Calculated properties

Formula & Symmetry & Functional & Result \\
\hline
Ti2CuAl3 & Cm & EAM (force field) & shear modulus (Hill average) 32.84 GPa; Young's modulus (Hill average) 86.13 GPa; Poisson's ratio (Hill average) 0.311; longitudinal speed of sound in a polycrystal 5.417 km/s; transverse speed of sound in a polycrystal 2.835 km/s; elastic Debye temperature 372.6 K \\
C4 Si2 Ta3 Ti3 & No. 156 & r2SCAN & density of states within about 0.4 eV of the Fermi level 0.348 states/eV per atom \\